| crystal | system | method | remark | net spin magnetic moment in charge state +1 [Bohr magnetons] | shortest bond length of the N atom, to O, charge state +1 [Å] | partial charge of the nitrogen atom from intrinsic atomic orbitals, charge state +1 [e] |
|---|---|---|---|---|---|---|
| N-decorated O vacancy near the interface of amorphous HfO2 on amorphous In2O3 | d_int = 2.4 Å (in a-In2O3, from interface #1) | hybrid DFT (HSE06) | one site in one model | 0.00 | 1.483 | -0.57 |